First-principles data

We ran r²SCAN on ZrNbAs (P4/nmm) and found that its volume is 18.4 Å³ per atom.
When ordered Sc0.5Al0.5N (P-4m2) (+2% biaxial strain in the (110) plane) is calculated with PBEsol, the energy relative to the unstrained cell is 4.098 meV/atom and the mean in-plane stress, positive in tension is 2.590 GPa.
We ran rVV10 on MoS4V (Amm2) and found that its volume is 18.1 Å³ per atom.
We ran PBEsol on AsCo4La2P3 (Amm2) and found that its volume is 15.7 Å³ per atom.
We ran PBEsol on BaSrTe2 (R3m) and found that its elastic constant C13 is 21.16 GPa, its elastic constant C33 is 67.48 GPa, its elastic constant C44 is 21.91 GPa, its Poisson's ratio (Hill average) is 0.274, its longitudinal speed of sound in a polycrystal is 3.321 km/s and its transverse speed of sound in a polycrystal is 1.852 km/s.
When Cu2HfZn (P4/mmm) is calculated with PET-MAD-S 1.6 (machine-learned potential), the volume is 14.9 Å³ per atom.
We ran SevenNet-l3i5 (machine-learned potential) on BeCdO4Zn2 (I-42m) and found that its lowest optical phonon at the zone centre (negative if imaginary) is 118.9 cm⁻¹.
When F6HgNa3 (R3) (at 16 GPa) is calculated with optPBE-vdW, the volume is 11.5 Å³ per atom.
When CuLuO2 (P6_3/mmc) (-1.5% biaxial strain in the (10-10) plane) is calculated with PBEsol, the volume is 14.1 Å³ per atom.
We ran PBEsol on Cu4NbRu (F-43m) and found that its volume is 12.4 Å³ per atom.
When LiSe8 (P-1) is calculated with LDA, the density of states within about 0.2 eV of the Fermi level is 0.197 states/eV per atom.
We ran r²SCAN on In3SbTe2 (P-3m1) and found that its energy of formation is -0.30 eV per atom.
We ran r²SCAN on KVCl6 (F-43m) and found that its energy of formation is -1.45 eV per atom.
We ran HISS+SOC on As6In7P (R3m) and found that its theoretical smallest direct gap is 0.799 eV.
We ran WC on B2O6SrY (R-3) and found that its theoretical band gap is 0.00 eV.
We ran r²SCAN on AlGaSe3TeZn (P1) and found that its energy of formation is -0.78 eV per atom.
We ran HSE06 on CdSeTeZn (R3m) and found that its volume is 29.0 Å³ per atom.
We ran PBEsol on In2Ir (I4/mcm) and found that its bulk modulus is 116 GPa.
When BaF6Pb2 (Immm) is calculated with r²SCAN+rVV10, the volume is 17.8 Å³ per atom.
We ran r²SCAN on CaFeCoSi2 (I-4m2) and found that its density of states within about 0.4 eV of the Fermi level is 0.583 states/eV per atom, its highest zone-centre vibration of the computed cell is 425.5 cm⁻¹ and its energy of mixing from CaFe2Si2 and CaCo2Si2 in the I4/mmm structure is 36.85 meV/atom.
We ran MACE-MPA-0 (machine-learned potential) on Co2CuSn (P4/mmm) and found that its highest zone-centre vibration of the computed cell is 239.2 cm⁻¹.
We ran HSE12s on Al4S2Se3 (C2/m) and found that its volume is 19.4 Å³ per atom.
When CuPt4 (I4/m) (-1.6% biaxial strain in the (001) plane) is calculated with r²SCAN+SOC, the density of states within about 0.2 eV of the Fermi level is 1.081 states/eV per atom, the energy relative to the unstrained cell is 5.125 meV/atom and the mean in-plane stress, positive in tension is -3.643 GPa.
We ran LDA on As3GaIn4P2 (Imm2) (+3% biaxial strain in the (001) plane, other dimensions held) and found that its energy relative to the unstrained cell is 19.33 meV/atom and its mean in-plane stress, positive in tension is 3.793 GPa.